{"compound": "amorphous InGaZnO4 (cooled at 3 K/ps)", "system": "Zn atom (neighbours O at 1.87, 1.95, 2.02 and 2.13 Å; nearest metal Ga at 2.71 Å), defect-free, quenched sample 2", "method": "r2SCAN meta-GGA", "remark": "not checked against measurements; a learned potential made the glass", "Zn 1s XPS binding energy shift (initial-state approximation) referenced to the mean of all Zn sites in the defect-free film [eV]": 0.35}